{"formula": "interstitial H in amorphous InGaZnO4 (cooling rate of 3 × 10¹² K/s)", "case": "averaged across samples", "xc": "HISS", "remark": "a learned potential made the glass; the activation energy is too high, to judge by measurements", "activation energy for long-range migration out of the deepest trap site, charge +1 [eV]": 1.39}